DFT results

When Ba3Ag4In4 (No. 71) is calculated with r²SCAN, the interband ε2 (3 eV) is 4.7 and the interband ε2 (5 eV) is 4.4. When Pd9Au2Bi4 (No. 164) is calculated with r²SCAN, the interband ε2 (3 eV) is 14 and the interband ε2 (5 eV) is 6.7. We ran r²SCAN on ZnGa5 (No. 123) and found that its interband ε2 (3 eV) is 4.3 and its interband ε2 (5 eV) is 0.90. When La3Cu8Zn (No. 156) is calculated with r²SCAN, the interband ε2 (3 eV) is 11 and the interband ε2 (5 eV) is 7.5.